Simulation summary

* Tl2LaYS4 (#10): r2SCAN + SOC r2SCAN gap with the coupling 1.78 eV
* MoO3 (#7): r2SCAN + SOC r2SCAN gap with the coupling 1.46 eV; vs expt.: MoO3 (α): band gap 3.0 eV (approximate, reported values vary from 2.7 to 3.2 eV)
* KInP2S7 (#5): r2SCAN + SOC r2SCAN gap with the coupling 2.52 eV
* Rb2GeOSeS (#12): r2SCAN + SOC r2SCAN gap with the coupling 2.96 eV